DFT results

Formula  Space group  Case  Functional  Remark  VBM depth below vacuum [eV]
MnSc2MgO6  R-3  (11-20) surface plane, 10.5 Å thin film  HSEsol  -  7.0
BiInPt2Ti2  I-42d  (110) surface plane, 4.4 Å thin film  HSE06  -  4.2
FeOsBaO6  P312  (11-20) surface plane, 10.2 Å thin film  HSE06  doubtful: this k-mesh is coarse for a metal  6.1
RaO  -  (11-20)-cut slab, around 12 angstroms thick, outermost radium swapped out for barium  TASK  -  1.6
Mo2WSe4Te2  -  bismuth on the selenium site (Bi(Se)) (site 2 of 4) in a sheet, 1 out of 12  MS0  doubtful  5.4
In5N2P3  Cm  (010) surface plane, 5.8 Å thin film  HSE06  -  5.7
PdBaO3  C2/m  (100) surface plane, 9.7 Å thin film  r²SCAN+rVV10  -  4.0
HfSe2  -  Te substituting for Se in a sheet, 1 in 32  r²SCAN+D3(BJ)  -  5.8
EuI2  Pnma  (001) surface plane, 8.2 Å thin film  r2SCAN  -  4.1
InAlAsSb  Pmn21  (100) surface, 6.5 Å film  r2SCAN  -  5.4
SnSc2MgO6  -  (10-10)-cut slab, thickness ≈ 9 Å, indices referred to the ordered cell, Ga substituted for the outermost Sc  HISS  -  7.4
InCaClBr2  Cmcm  (110) surface plane, 12.2 Å thin film  LDA  -  6.2
NaKCsP  P-3m1  (10-10) surface plane, 4.5 Å thin film  HSE06  -  1.9
Sc2GeTe4  I-4m2  (100) surface plane, 5.8 Å thin film  PBEsol  -  4.9
Bi2CdCa2  Cmc21  (100) surface plane, 9.5 Å thin film  HSE06  -  4.2
AlRbSbH  R3m  (11-20) surface plane, 13.1 Å thin film  PBEsol  -  3.8